Calculated properties

* cubic Y2O3 (Ia-3), F on O's site next to Hf on Y's site, charge -2, spin 1, on the Y site with 6 O at a mean 2.28 Å, about C1 symmetry, nucleus: Y with 6 O at 2.23 to 2.39 Å, 3.8 Å from the atom with the most spin: DD-PBE0 on HSE06 geometries (remark: hardly checked against measurements for such a metal; the orbital term is left out, and may be large; the isotropic part lacks core polarization) ⁸⁹Y isotropic hyperfine coupling constant -11.7 MHz, anisotropic ⁸⁹Y hyperfine parameter b (A∥ = a + 2b) -1.48 MHz